HSE06 ΔSCF on r2SCAN+rVV10 geometries run on uncovered (100) face of Si0.5Ge0.5, reconstructed into asymmetric dimers with primitive (2×2) periodicity, C atom (in CO; bonded to O, and to Si of the surface) of reacted Mo(CO)6 (split into C5MoO5 (on Ge and Si) and CO (on Si)), coverage 0.82 per nm² (remark: its lab check passed, but had no case like this; one random arrangement of the alloy; other products may be lower; less sure, as electrons probably drifted into a level that the hole pulls down) finished: EB(C 1s) (adsorbate-free surface E_vac = 0, calibrated to one experimental line) = 292.08 eV